Calculated properties

Task: estimate the HSE06 result for F on O's site next to Si on Sc's site in cubic Sc2O3 (Ia-3).
Answer: metastable (2+/+) charge transition level above the VBM 4.93 eV, metastable (2+/+) charge transition level below the CBM 0.77 eV, metastable (+/0) charge transition level above the VBM 4.46 eV, metastable (+/0) charge transition level below the CBM 1.24 eV, metastable (0/-) charge transition level above the VBM 5.28 eV and metastable (0/-) charge transition level below the CBM 0.41 eV

Task: estimate the r2SCAN with HSE06 band edges result for F replacing O (F_O) in magnesium titanium oxide (Mg6TiO8) (Fm-3m, cubic) (site 24e at 0.23 0 0, in the growth that favours it most).
Answer: formation energy E_f of the defect with charge +1 for a Fermi level at the top of the valence band -3.41 eV and formation energy E_f of the defect with charge 0 for a Fermi level at the top of the valence band 1.24 eV

Q: What does r2SCAN give for the (151) surface of Nd3Ni2Sn7 intermetallic (Cmmm, orthorhombic) (terminated by Ni over NdSn3)?
A: The direction-averaged surface stress (tensile positive) is 0.6 N/m.

Task: estimate the r2SCAN+rVV10 result for a neutral K vacancy in K4NdDy3Te8 (R-3m) (site 9e at 0.5 0 0, K-rich).
Answer: formation energy 3.15 eV

Task: estimate the r2SCAN result for a Te–N defect pair (Te_As–N_As) in zincblende GaAs (remark: the host may rearrange around N_As–Te_As(-1); at or just beyond a band edge in HSE06).
Answer: (+/-) charge transition level above the VBM 1.09 eV

Task: estimate the DD-RSH-CAM result for W replacing In (W_In) in c-In2O3 (site 24d at 0.28 0 0.25).
Answer: E_ZPL (hole capture, initial charge +2) 2.85 eV, lattice relaxation energy for hole capture by the +2 charge state 1.07 eV, average phonon energy ⟨ħω⟩ for hole trapping at a defect of charge +2 77 meV, lower-bound Huang-Rhys factor for capture of a hole by the defect with charge +2 13.9, classical barrier height Eb for nonradiative h⁺ capture at q = +2 0.74 eV and luminescence peak if a centre of charge +2 captures a hole radiatively 1.78 eV

Task: estimate the r2SCAN result for a (100)-oriented delta-Ni2Si surface (terminated by Ni over Ni and Si).
Answer: workfunction 4.83 eV
As measured, Ni2Si (Pnma) has a work function of 4.94 eV.

Q: What does r2SCAN+U give for the (010) surface of barium chromium oxide (Ba2CrO4) (P21/c, monoclinic) (terminated by half a plane of Ba2O2 over Ba, pattern: 1 of 2 that end so, from the bulk band edges)?
A: The ionization potential (IP) is 2.41 eV.

Q: What does r2SCAN give for a neutral Mg vacancy in Mg2CdZnS4 (I-42m) (Mg-rich)?
A: The formation energy is 6.11 eV.

Task: estimate the HSE06 result for a (0001)-oriented Mg2SiO4 surface (P-3m1, trigonal) (terminated by half a plane of Mg over O, from the bulk band edges).
Answer: E_vac − E_CBM -1.40 eV

Q: What does r2SCAN with HSE06 band edges give for interstitial Na in C (Fd-3m) (remark: further charges may be stable)?
A: The number of unpaired electrons in the +1 charge state is 0.00 and the number of unpaired electrons in the 0 charge state is 1.

Task: estimate the r2SCAN+rVV10 result for manganese iridium telluride (MnIrTe4) (P2/m, monoclinic).
Answer: energy cost of exfoliation per unit area (ΔE_exf) 30.5 meV Å⁻², per-atom exfoliation energy 139 meV/atom, rigid-layer exfoliation energy 39.7 meV Å⁻², density of states D(EF) of the free-standing layer 0.46 per eV per atom and work function of the layer 5.02 eV

Q: What does r2SCAN give for a (011)-oriented Ba3Si2B6O16 surface (P-1, triclinic) (terminated by half a plane of Ba over B)?
A: The out-of-plane displacement of outer barium atoms (positive away from the slab centre) is -0.17 Å.

Task: estimate the r2SCAN with HSE06 band edges result for interstitial F in Ba3HfF10 (Cmcm) (in the growth that favours it most).
Answer: formation energy E_f of the defect with charge +1 for a Fermi level at the top of the valence band 0.60 eV, formation energy E_f of the defect with charge 0 for a Fermi level at the top of the valence band 1.62 eV and formation energy E_f of the defect with charge -1 for a Fermi level at the top of the valence band 3.27 eV

Task: estimate the r2SCAN result for a (100)-oriented SrCuSeF surface (P4/nmm, tetragonal) (terminated by SrCuSeF over SrCuSeF).
Answer: theoretical forbidden gap width at the crystal surface 1.75 eV

Task: estimate the HSE06 result for a Sr–Al defect pair (Sr_Hf–Al_Hf) in hafnium zirconium oxide (HfZrO4) (Pc, monoclinic) (an ordered alloy).
Answer: pairing energy for EF at midgap (positive means attraction) 0.12 eV and pairing energy for EF at the CBM (positive means attraction) 0.12 eV